Computed values

## Ga4AsP3 [P-43m]
RPBE results
remark: doubtful: it includes the strain energy of another functional's geometry
ΔH_mix relative to GaAs (F-43m) and GaP (F-43m): 7.334 meV per atom